Cu₂MnSiS₃Se (space group Cm); DFT (PBEsol); volume per atom: 18.5 Å³/atom
LaIrGe₂ (space group Cmcm); PET-OMat-S (machine-learned potential) (remark: without LO-TO splitting); maximum zone-center phonon frequency (no LO-TO splitting): 231 cm^-1
Mn₄HgGaC₂ (space group P-6m2), moments aligned ferromagnetically; DFT (PBEsol); electronic density of states near the Fermi level (within about 0.2 eV): 0.519 states/eV per atom; spin polarization near EF: -20.22 %; maximum site-projected spin moment: 2.122 μB
CaMgCoGa2 (space group P4/mmm); TASK; electronic density of states near the Fermi level (within about 0.2 eV): 0.221 states/eV per atom; spin polarization near EF: 65.30 %; maximum site-projected spin moment: 0.925 μB
Cr₂VNb₂N₅ (space group P-1), chemically ordered, C2/m; DFT (PBEsol); magnetic moment: 0.51 μB/atom
CsKLiSb (space group P2₁/m); mBEEF; electron band mass: 0.55 m_0
Ti3P (space group I-4); DFT (PBEsol); density: 4.851 g/cm3; average nearest-neighbour interatomic distance: 2.487 angstrom; cell parameter a: 9.880 angstrom; c-axis lattice parameter: 4.898 angstrom; first-shell ⟨d⟩ at the Ti site: 2.833 angstrom; vs experiment: c = 5.017 Å (Fe3P type); Ti3P (P42/n): density 4.64 g/cm³ (X-ray)
ordered InTa₀.₅Nb₀.₅O₄ (space group P2), +1.2% isotropic strain within the (010) plane; DFT (PBEsol); volume per atom: 12.2 Å³/atom
HgZn4Se2Te3 (space group R3m); SOGGA; computed E_gap: 0.00 eV
Cu₂MnCl₄ (space group I-4); sX-LDA; electron band mass: 0.36 m_0
CoPb₂ (space group Fddd); DFT (PBEsol); magnetic moment: 0.10 μB/atom
α-lithium nitride, -2% isotropic strain within the (0001) plane; DFT (LDA); elastic strain energy: 4.922 meV/atom; average in-plane stress (σxx + σyy)/2 (tensile > 0): -3.879 GPa
alpha-quartz germanium dioxide, -1% [0001] uniaxial strain; HSE06+BSE; Eb (lowest direct exciton): 0.814 eV; lowest bright exciton energy: 4.818 eV; n at 589 nm including e–h interaction: 1.801; vs experiment: unstrained GeO2 (quartz, P3121): refractive index 1.735
Zn2Sb2O7 (space group C2/m); DFT (PBEsol); volume per atom: 14.4 Å³/atom
Pd5Cu3 (space group P63/mcm); DFT (PBEsol); ΔEf: 0.06 eV per atom
Al₂SSe₂ (space group Cc), +1% [001] uniaxial strain; DFT (PBEsol); volume per atom: 23.7 Å³/atom